Calculated properties

two-atom system of uncharged O and Ba in free space, lowest unrestricted SCF solution located
functional: scalar-relativistic r2SCAN
remark: spin-contaminated, so the true ground state's may differ
net number of unpaired electrons at 0.25 Å: 0.00
net number of unpaired electrons at 0.45 Å: 0.00

an isolated pair of neutral N and Mn atoms, lowest electronic state found, spin-unrestricted
functional: scalar-relativistic r2SCAN
net number of unpaired electrons at 0.125 Å: 2
net number of unpaired electrons at 0.15 Å: 2
net number of unpaired electrons at 0.2 Å: 0.00
net number of unpaired electrons at 0.25 Å: 0.00
net number of unpaired electrons at 0.3 Å: 0.00
net number of unpaired electrons at 0.35 Å: 0.00

two-atom system of uncharged Li and S in free space, lowest unrestricted SCF solution located
functional: scalar-relativistic r2SCAN
net number of unpaired electrons at 0.05 Å: 1
net number of unpaired electrons at 0.07 Å: 1
net number of unpaired electrons at 0.1 Å: 1
net number of unpaired electrons at 0.125 Å: 1
net number of unpaired electrons at 0.15 Å: 1
net number of unpaired electrons at 0.2 Å: 1

two-atom system of uncharged N and Ir in free space, lowest unrestricted SCF solution located
functional: scalar-relativistic r2SCAN
net number of unpaired electrons at 1.1 Å: 0.00
net number of unpaired electrons at 1.2 Å: 0.00
net number of unpaired electrons at 1.3 Å: 0.00
net number of unpaired electrons at 1.4 Å: 0.00
net number of unpaired electrons at 1.5 Å: 0.00

two-atom system of uncharged H and Cr in free space, lowest unrestricted SCF solution located
functional: scalar-relativistic ωB97M-V
remark: unlike r2SCAN's
net number of unpaired electrons at 0.5 Å: 3
net number of unpaired electrons at 0.6 Å: 3
net number of unpaired electrons at 0.7 Å: 3

two-atom system of uncharged N and Sb in free space, lowest unrestricted SCF solution located
functional: scalar-relativistic r2SCAN
net number of unpaired electrons at 1.6 Å: 0.00
net number of unpaired electrons at 1.8 Å: 0.00

two-atom system of uncharged Sr and Lu in free space, lowest unrestricted SCF solution located
functional: scalar-relativistic ωB97M-V
remark: unlike r2SCAN's
net number of unpaired electrons at 0.5 Å: 1
net number of unpaired electrons at 0.6 Å: 1

an isolated pair of neutral Ar and V atoms, lowest electronic state found, spin-unrestricted
functional: scalar-relativistic r2SCAN
net number of unpaired electrons at 1.8 Å: 5
net number of unpaired electrons at 2 Å: 5
net number of unpaired electrons at 2.2 Å: 5
net number of unpaired electrons at 2.4 Å: 5
net number of unpaired electrons at 2.6 Å: 5
net number of unpaired electrons at 2.8 Å: 5

an isolated pair of neutral B and In atoms, lowest electronic state found, spin-unrestricted
functional: scalar-relativistic r2SCAN
net number of unpaired electrons at 0.4 Å: 0.00
net number of unpaired electrons at 0.45 Å: 2
net number of unpaired electrons at 0.5 Å: 2
net number of unpaired electrons at 0.6 Å: 2
net number of unpaired electrons at 0.7 Å: 2
net number of unpaired electrons at 0.8 Å: 2

two-atom system of uncharged Mo and Cs in free space, lowest unrestricted SCF solution located
functional: scalar-relativistic LDA
remark: unlike r2SCAN's
net number of unpaired electrons at 1.3 Å: 1
net number of unpaired electrons at 2.2 Å: 3

two-atom system of uncharged Pd and Sn in free space, lowest unrestricted SCF solution located
functional: scalar-relativistic CCSD(T)
remark: unlike r2SCAN's
net number of unpaired electrons at 1.5 Å: 0.00

two-atom system of uncharged Be and Fe in free space, lowest unrestricted SCF solution located
functional: scalar-relativistic MP2
remark: less sure, as one determinant describes the pair poorly; unlike r2SCAN's
net number of unpaired electrons at 1.4 Å: 0.00
net number of unpaired electrons at 1.5 Å: 0.00

two-atom system of uncharged He and Cs in free space, lowest unrestricted SCF solution located
functional: scalar-relativistic r2SCAN
net number of unpaired electrons at 1 Å: 1
net number of unpaired electrons at 1.1 Å: 1
net number of unpaired electrons at 1.2 Å: 1
net number of unpaired electrons at 1.3 Å: 1
net number of unpaired electrons at 1.4 Å: 1
net number of unpaired electrons at 1.5 Å: 1

two-atom system of uncharged Ca and Pb in free space, lowest unrestricted SCF solution located
functional: scalar-relativistic r2SCAN
net number of unpaired electrons at 1.3 Å: 0.00
net number of unpaired electrons at 1.4 Å: 0.00
net number of unpaired electrons at 1.5 Å: 0.00
net number of unpaired electrons at 1.6 Å: 0.00
net number of unpaired electrons at 1.8 Å: 0.00
net number of unpaired electrons at 2 Å: 2

two-atom system of uncharged Li and Ar in free space, lowest unrestricted SCF solution located
functional: scalar-relativistic ωB97M-V
remark: unlike r2SCAN's
net number of unpaired electrons at 0.05 Å: 1
net number of unpaired electrons at 0.07 Å: 1
net number of unpaired electrons at 0.125 Å: 1

two-atom system of uncharged Se and Cs in free space, lowest unrestricted SCF solution located
functional: scalar-relativistic r2SCAN
net number of unpaired electrons at 0.7 Å: 1
net number of unpaired electrons at 0.8 Å: 1
net number of unpaired electrons at 0.9 Å: 1
net number of unpaired electrons at 1 Å: 1
net number of unpaired electrons at 1.1 Å: 1
net number of unpaired electrons at 1.2 Å: 1

two-atom system of uncharged Xe and Cs in free space, lowest unrestricted SCF solution located
functional: scalar-relativistic r2SCAN
remark: spin-contaminated, so the true ground state's may differ
net number of unpaired electrons at 0.9 Å: 1

two-atom system of uncharged C and Ca in free space, lowest unrestricted SCF solution located
functional: scalar-relativistic r2SCAN
net number of unpaired electrons at 2 Å: 4

two-atom system of uncharged H and Ca in free space, lowest unrestricted SCF solution located
functional: scalar-relativistic r2SCAN
net number of unpaired electrons at 0.4 Å: 1
net number of unpaired electrons at 0.45 Å: 1
net number of unpaired electrons at 0.5 Å: 1
net number of unpaired electrons at 0.6 Å: 1
net number of unpaired electrons at 0.7 Å: 1
net number of unpaired electrons at 0.8 Å: 1

an isolated pair of neutral Zn and Ir atoms, lowest electronic state found, spin-unrestricted
functional: scalar-relativistic r2SCAN
net number of unpaired electrons at 0.8 Å: 1
net number of unpaired electrons at 0.9 Å: 1
net number of unpaired electrons at 1 Å: 1
net number of unpaired electrons at 1.1 Å: 1
net number of unpaired electrons at 1.2 Å: 1
net number of unpaired electrons at 1.3 Å: 1

an isolated pair of neutral Xe and Lu atoms, lowest electronic state found, spin-unrestricted
functional: scalar-relativistic CCSD(T)
remark: unlike r2SCAN's
net number of unpaired electrons at 0.4 Å: 3
net number of unpaired electrons at 1.5 Å: 1

two-atom system of uncharged Sr and Pd in free space, lowest unrestricted SCF solution located
functional: scalar-relativistic ωB97M-V
remark: unlike r2SCAN's
net number of unpaired electrons at 0.45 Å: 2
net number of unpaired electrons at 0.6 Å: 0.00
net number of unpaired electrons at 0.7 Å: 0.00

an isolated pair of neutral Cr and Bi atoms, lowest electronic state found, spin-unrestricted
functional: scalar-relativistic r2SCAN
net number of unpaired electrons at 0.7 Å: 1
net number of unpaired electrons at 0.8 Å: 1
net number of unpaired electrons at 0.9 Å: 1
net number of unpaired electrons at 1 Å: 1
net number of unpaired electrons at 1.3 Å: 5
net number of unpaired electrons at 1.4 Å: 5

an isolated pair of neutral Cd and Te atoms, lowest electronic state found, spin-unrestricted
functional: scalar-relativistic r2SCAN
net number of unpaired electrons at 0.35 Å: 0.00
net number of unpaired electrons at 0.4 Å: 0.00
net number of unpaired electrons at 0.45 Å: 0.00
net number of unpaired electrons at 0.5 Å: 2
net number of unpaired electrons at 0.6 Å: 2
net number of unpaired electrons at 0.7 Å: 2

two-atom system of uncharged Al and Sr in free space, lowest unrestricted SCF solution located
functional: scalar-relativistic CCSD(T)
remark: unlike r2SCAN's
net number of unpaired electrons at 0.35 Å: 1
net number of unpaired electrons at 0.8 Å: 1
net number of unpaired electrons at 1.8 Å: 3
net number of unpaired electrons at 2.8 Å: 1

two-atom system of uncharged Rb and Mo in free space, lowest unrestricted SCF solution located
functional: scalar-relativistic LDA
remark: unlike r2SCAN's
net number of unpaired electrons at 1.2 Å: 1
net number of unpaired electrons at 2 Å: 3

an isolated pair of neutral Na and W atoms, lowest electronic state found, spin-unrestricted
functional: scalar-relativistic Hartree-Fock
remark: unlike r2SCAN's
net number of unpaired electrons at 1.1 Å: 5
net number of unpaired electrons at 1.2 Å: 5
net number of unpaired electrons at 1.3 Å: 5
net number of unpaired electrons at 1.4 Å: 5
net number of unpaired electrons at 1.5 Å: 5

two-atom system of uncharged Kr and Ir in free space, lowest unrestricted SCF solution located
functional: scalar-relativistic r2SCAN
net number of unpaired electrons at 0.35 Å: 3
net number of unpaired electrons at 0.4 Å: 1
net number of unpaired electrons at 0.45 Å: 1
net number of unpaired electrons at 0.5 Å: 1
net number of unpaired electrons at 0.6 Å: 1
net number of unpaired electrons at 0.7 Å: 1

two-atom system of uncharged Ti and Sr in free space, lowest unrestricted SCF solution located
functional: scalar-relativistic CCSD(T)
remark: unlike r2SCAN's
net number of unpaired electrons at 1.8 Å: 0.00
net number of unpaired electrons at 2 Å: 0.00

two-atom system of uncharged Ga and As in free space, lowest unrestricted SCF solution located
functional: scalar-relativistic r2SCAN
net number of unpaired electrons at 1.2 Å: 0.00
net number of unpaired electrons at 1.3 Å: 0.00
net number of unpaired electrons at 1.4 Å: 0.00
net number of unpaired electrons at 1.5 Å: 0.00
net number of unpaired electrons at 1.6 Å: 0.00
net number of unpaired electrons at 1.8 Å: 0.00

two-atom system of uncharged Nb and Rh in free space, lowest unrestricted SCF solution located
functional: scalar-relativistic ωB97M-V
remark: unlike r2SCAN's
net number of unpaired electrons at 0.45 Å: 2
net number of unpaired electrons at 0.5 Å: 2
net number of unpaired electrons at 0.6 Å: 2

an isolated pair of neutral Ga and I atoms, lowest electronic state found, spin-unrestricted
functional: scalar-relativistic r2SCAN
net number of unpaired electrons at 0.3 Å: 0.00
net number of unpaired electrons at 0.35 Å: 0.00
net number of unpaired electrons at 0.4 Å: 2
net number of unpaired electrons at 0.45 Å: 4
net number of unpaired electrons at 0.5 Å: 4
net number of unpaired electrons at 0.7 Å: 0.00